First-principles data

r2SCAN with semicore states predicts that a Ga atom (bonded to 5 O at 1.86 to 1.98 Å) in a-InGaZnO4 model prepared by cooling at 270 K/ps (quenched, defect-free, sample ID 5) (remark: such values missed their lab check; a learned potential made the glass) has a quadrupole coupling C_Q of ⁷¹Ga of -11.9 MHz.